Task: estimate the r2SCAN meta-GGA result for ordered CuGa0.5Al0.5O2 (#164) (at 8 GPa) (remark: without LO-TO splitting).
Answer: top zone-centre optical mode 834 1/cm

Q: What does HSE06+D3(BJ) give for HfSn2S6 (#162) (remark: without LO-TO splitting)?
A: The top zone-centre optical mode is 346 1/cm.